We ran DFT (LDA) on the (100) surface plane of MnP-type nickel germanide (5.3-Å-thick slab) and found that its specific surface energy is 1.97 J/m^2.
When a magnesium dopant on an indium site (Mg$_{\mathrm{In}}$) in InAl$_2$P$_3$ in P3m1, #156 (substituted fraction x = 1/4) is calculated with DFT-PBEsol, the theoretical maximum bandgap in the neighbourhood of the Fermi energy is 1.140 eV and the theoretical energy of the lowest unoccupied state relative to the highest occupied state is 0.000 eV.
When the (010) surface of Ge3Si6C in Cm (5.6 Å film) is calculated with DFT-PBEsol, the theoretical band-gap energy is 0.00 eV.
When a phosphorus dopant on a selenium site (P$_{\mathrm{Se}}$) (site 1 of 3) in InGa$_3$Se$_3$S in P3m1, #156 (substituted fraction x = 1/12) is calculated with vdW-DF-cx (remark: doubtful: the moment doesn't fit the electron count, so bands are partly filled on this k-mesh), the total spin magnetic moment of the cell is 0.555 Bohr magnetons and the largest atomic spin magnetic moment is 0.120 Bohr magnetons.
When a neutral cesium interstitial (Cs$_{\mathrm{i}}$) in cesium nickel trichloride in P6$_3$/mmc, #194 (supercell of 30 atoms) is calculated with DFT-PBEsol, the largest displacement of a host atom is 1.211 angstrom.
When half-Heusler YNiBi is calculated with MACE-MPA-0+D3(BJ) (machine-learned potential), the volume per atom is 22.2 Å³/atom.
We ran DFT-PBE on the (100) surface plane of Ni$_2$CuSn in Ama2, #40 (4.2-Å-thick slab) (remark: doubtful: it includes the strain energy of another functional's geometry) and found that its specific surface energy is 0.93 J/m^2.
We ran DFT-PBEsol on Ga$_2$PN in P-4m2, #115 and found that its GaN–GaP mixing energy (F-43m endmembers as reference) is 223.5 meV per atom.
When ordered Ba0.5Sr0.5HfO3 in I-42m is calculated with DFT-PBE, the volume per atom is 14.4 Å³/atom.
When a neutral tellurium-site vacancy (V$_{\mathrm{Te}}$) (next to 3 Ge and 3 Sb) in a sheet of GST124 (supercell of 28 atoms) is calculated with HSE06@PBE (remark: doubtful), the ionization energy is 4.64 eV.
We ran PBE+D3(BJ) on TiSnS$_4$ in C2/m, #12 and found that its theoretical band-gap energy is 0.00 eV.
We ran DFT-PBE on Sr$_2$VTaO$_6$ in P4/mmm, #123 and found that its magnetization M is 0.20 Bohr magnetons per atom.
We ran DFT-PBEsol on AlInN$_2$ in P4/mmm, #123 and found that its volume per atom is 10.7 Å³/atom.
We ran DFT-PBE on the (001) surface plane of Ir$_2$Pd$_3$ in Immm, #71 (6.8-Å-thick slab) (remark: doubtful: it includes the strain energy of another functional's geometry) and found that its specific surface energy is 1.74 J/m^2.
When the (11-20) surface of InGa3Sb4 in R3m (11.2 Å film) is calculated with DFT-PBE, the ⟨d$_{NN}$⟩ is 2.701 angstrom, the geometric slab thickness excluding atomic radii is 9.963 angstrom and the shortest interatomic contact is 2.657 angstrom.
When the (001) surface plane of C54 titanium disilicide (6.4-Å-thick slab) is calculated with DFT (LDA) (remark: doubtful: it includes the strain energy of another functional's geometry), the specific surface energy is 2.30 J/m^2.
When a neutral Se vacancy (next to 1 Al and 3 Co) in LiAlCo4Se8 in F-43m (28-atom cell) is calculated with DFT-PBEsol, the mean radial displacement of the defect's first coordination shell (positive outward) is -0.053 angstrom and the largest displacement of a host atom is 0.301 angstrom.
When the (100) surface of In2GaAs3 in I-4m2 (4.2 Å film) is calculated with hybrid DFT (HSE06), the electron affinity (EA) is 3.57 eV.
When the (001) surface plane of La$_2$SO$_6$ in C2/c, #15 (4.0-Å-thick slab) is calculated with DFT-PBE, the specific surface energy is 0.64 J/m^2.
When the (11-20) surface plane of Al$_3$P$_2$As in P3m1, #156 (5.9-Å-thick slab) is calculated with DFT-PBE, the theoretical min. direct gap is 0.466 eV.
When neutral sulfur on the selenium site (S$_{\mathrm{Se}}$) (site 3 of 3) in In$_3$GaSe$_3$S in P3m1, #156 (32-atom host supercell, chemical potentials taken from the elemental phases) is calculated with PET-OMat-S+D3(BJ) (machine-learned potential), the E$_{form}$ is -0.26 eV.
When the (100) surface plane of Mg$_5$S$_4$Te in I-4m2, #119 (8.3-Å-thick slab) is calculated with DFT-PBEsol, the electron affinity (EA) is 3.29 eV.
When Si3N4 (amorphous) is measured, the electron affinity is 2 eV. When the (0001) surface plane of β-silicon nitride (7.3-Å-thick slab) is calculated with HSE06@PBE, the electron affinity (EA) is 3.40 eV.
We ran DFT-PBEsol on the (11-20) surface plane of titanium mononitride in P-6m2, #187 (10.1-Å-thick slab) (remark: doubtful) and found that its largest atomic spin magnetic moment is 0.159 Bohr magnetons.